First-principles data

Task: estimate the rev-vdW-DF2 result for CH₃CH₂CH₂CH on Ir(211).
Answer: shortest bond from adsorbate C to surface Ir 2.07 Å and longest C-C bond length within the adsorbate 1.54 Å